DFT results

RPBE//rev-vdW-DF2 run on Mo(N(CH3)2)4 adsorbed on Mo/Si-terminated tetragonal MoSi2(110) (remark: the same calculation in rev-vdW-DF2 missed its lab check) finished: E_ads (negative if bound) = -0.61 eV, ΔE_form (ref. Mo(s), CH4(g), NH3(g), H2(g)) = 10.33 eV
HSE06-D3//r²SCAN+rVV10 run on SiCl4/α-cristobalite SiO2(101), single-silanol density 4.9 nm⁻², molecular adsorption, coverage 0.61 nm⁻² (remark: the same calculation in r2SCAN+rVV10 missed its lab check) finished: adsorption energy E_ads (negative = exothermic) = -0.49 eV
r²SCAN+rVV10 run on Ti(OMe)4 adsorbed on bare CoSi2(111), ending in a Si-Co-Si trilayer, coverage 0.91 per nm², intact (remark: not checked against measurements; counts from the monomer, though the vapour can be largely dimers) finished: adsorption energy E_ads (negative = exothermic) = -2.90 eV
r²SCAN+rVV10 run on adsorbed H2O on bare Pd(111), molecular adsorption, coverage 0.95 nm⁻² (remark: this method missed its lab check) finished: adsorption energy E_ads (negative = exothermic) = -0.52 eV
vdW-DF2 run on octafluorocyclobutane adsorbed on bare Ru(0001), molecular adsorption, coverage 0.99 nm⁻² (remark: the same calculation in r2SCAN+rVV10 missed its lab check) finished: adsorption energy E_ads (negative = exothermic) = -0.32 eV
HSE06-D3//r²SCAN+rVV10 run on atomic N on Cl/Ge(100)-(2×1) with a single Cl bonded to every dimer atom, coverage of 0.78 nm⁻² (remark: not checked against measurements; distant slab atoms move, so it may depend on the cell's size; a bond of the surface opens) finished: adsorption energy E_ads (negative = exothermic) = -3.31 eV, adsorption energy with respect to 1/2 N2(g) = 1.59 eV
r²SCAN+rVV10 run on Hf(NEtMe)4 adsorbed on amorphous InGaZnO4 with 6.9 OH per nm², molecular adsorption, coverage 0.43 nm⁻² (remark: not checked against measurements; one small patch, and a learned potential made the glass; the surface is metastable, as it has a lower form; at best metastable, as a reacted form is lower in r2SCAN+rVV10) finished: adsorption energy E_ads (negative = exothermic) = -2.59 eV
optB88-vdW//rev-vdW-DF2 run on CH3NCH2 adsorbed on Ir(111) (remark: the same calculation in rev-vdW-DF2 missed its lab check) finished: E_ads (negative if bound) = -1.90 eV, energy of formation from CH4(g), NH3(g) and H2(g) = 1.14 eV
optB88-vdW//rev-vdW-DF2 run on SiCl2F2 surface species on a Mo5Si3(110) slab with silicon termination (remark: the same calculation in rev-vdW-DF2 missed its lab check) finished: E_ads (negative if bound) = -0.44 eV, formation energy relative to HF(g), SiH4(g), HCl(g) and H2(g) = -4.73 eV
optB88-vdW//rev-vdW-DF2 run on RuCl3 on CsCl-type RuSi(110) terminated by both Ru and Si (remark: the same calculation in rev-vdW-DF2 missed its lab check) finished: E_ads (negative if bound) = -4.28 eV, formation energy relative to Ru(s), HCl(g) and H2(g) = -1.83 eV
rev-vdW-DF2//r²SCAN+rVV10 run on GaEt3 adsorbed on bare bixbyite Y2O3(111), molecular adsorption, coverage 0.52 nm⁻² (remark: not checked against measurements) finished: adsorption energy E_ads (negative = exothermic) = -2.07 eV
vdW-DF2 run on Si(nPr)Cl3 adsorbed on Mo(110), with half a layer of O in threefold hollows (2×1), molecular adsorption, coverage 0.89 nm⁻² (remark: not checked against measurements; at best metastable, as a reacted form is lower in r2SCAN+rVV10) finished: adsorption energy E_ads (negative = exothermic) = -0.66 eV
HSE06-D3//r²SCAN+rVV10 run on atomic Cl adsorbed on fluorinated anatase TiO2(001), with 4.7 terminal F per nm², coverage of 0.78 nm⁻² (remark: not checked against measurements; distant slab atoms move, so it may depend on the cell's size; the real surface's reconstruction is left out) finished: adsorption energy E_ads (negative = exothermic) = -0.44 eV, adsorption energy with respect to 1/2 Cl2(g) = 0.87 eV
RPBE//rev-vdW-DF2 run on Rh(acac)(cod) adsorbed on Rh(211) precovered with 11.2 H per nm², 1.78 nm² cell, acac: acetylacetonate, cod: 1,5-cyclooctadiene (remark: the same calculation in rev-vdW-DF2 missed its lab check on clean surfaces) finished: E_ads (negative if bound) = 1.09 eV, adsorption energy penalty vs. the clean surface (positive = weaker binding) = 0.99 eV
vdW-DF2 run on adsorbed N2 on bare Cu(111), molecular adsorption, coverage 1.14 nm⁻² (remark: the same calculation in r2SCAN+rVV10 missed its lab check) finished: adsorption energy E_ads (negative = exothermic) = -0.09 eV
ωB97M-V//r²SCAN+rVV10 run on SiMe3(OEt) adsorbed on hydroxylated monoclinic ZrO2(-111), with 4.5 bridging OH per nm², coverage 0.75 per nm², intact (remark: not checked against measurements; a bond of the surface opens) finished: adsorption energy E_ads (negative = exothermic) = -1.19 eV
rev-vdW-DF2 run on AlHCl2 surface species on an Al3Ti(110) slab with aluminum termination (remark: this method missed its lab check) finished: E_ads (negative if bound) = -1.95 eV, formation energy relative to Al(s), HCl(g) and H2(g) = -3.62 eV
RPA+rSE@PBEsol//r²SCAN+rVV10 run on SiCl4 adsorbed on fluorinated α-Al2O3(0001), with 15.3 bridging F per nm², coverage 0.73 per nm², intact (remark: not checked against measurements) finished: adsorption energy E_ads (negative = exothermic) = -0.27 eV
optB88-vdW//rev-vdW-DF2 run on CO2 adsorbed on Al/Rh-terminated RhAl(110) (remark: the same calculation in rev-vdW-DF2 missed its lab check) finished: E_ads (negative if bound) = -0.55 eV, energy of formation from H2O(g), CH4(g) and H2(g) = 1.33 eV
r²SCAN+rVV10 run on HfCp(NMe2)3 adsorbed on bare Cu2O(111), molecular adsorption, coverage 0.81 nm⁻² (remark: not checked against measurements; partly dissociated, with a bond stretched by over 18%; distant slab atoms move, so it may depend on the cell's size; the surface is metastable, as it has a lower form) finished: adsorption energy E_ads (negative = exothermic) = -3.34 eV
rev-vdW-DF2 run on SiBr3Cl* on Si-terminated TiSi2(021) (C49 phase, cell with a < c < b) (remark: this method missed its lab check) finished: E_ads (negative if bound) = -0.44 eV, formation energy relative to HCl(g), SiH4(g), HBr(g) and H2(g) = -3.46 eV
optB88-vdW//rev-vdW-DF2 run on SiH3Br surface species on a Mo3Si(110) slab with silicon termination (remark: the same calculation in rev-vdW-DF2 missed its lab check; some starts fell apart, so it may be short-lived) finished: E_ads (negative if bound) = -1.50 eV, energy of formation from SiH4(g), HBr(g) and H2(g) = -2.26 eV
rev-vdW-DF2//r²SCAN+rVV10 run on iPrOH adsorbed on bare Si(100), with buckled dimers (p(2×2)), molecular adsorption, coverage 0.85 nm⁻² (remark: the same calculation in r2SCAN+rVV10 missed its lab check) finished: adsorption energy E_ads (negative = exothermic) = -1.24 eV
r²SCAN+rVV10 run on TiCl4 on am-Ta2O5 with a surface OH concentration of 4.7×10¹⁴ cm⁻², molecular adsorption, coverage 0.79 nm⁻² (remark: not checked against measurements; distant slab atoms move, so it may depend on the cell's size; one small patch, and a learned potential made the glass; the surface is metastable, as it has a lower form) finished: adsorption energy E_ads (negative = exothermic) = -1.50 eV